α-AuSe (space group C2/m) | r2SCAN+rVV10 | theoretical band-gap energy (incl. SOC) 0.00 eV [experiment: AuSe (β, C2/m): band gap 0.7 eV (bulk)]